[DFT (r2SCAN)] RhSi3 (C2/c, monoclinic): formation energy = -0.23 eV per atom
[DFT (r2SCAN)] CaMgRh2O5 (P21/m, monoclinic): formation energy = -1.90 eV per atom
[r2SCAN+U+rVV10] AlTiS3 (I41/amd, tetragonal): V/N = 19.5 Å³ per atom
[DFT (r2SCAN)] Gd2RuO5 (P21/c): mass per unit volume = 8.56 g/cm³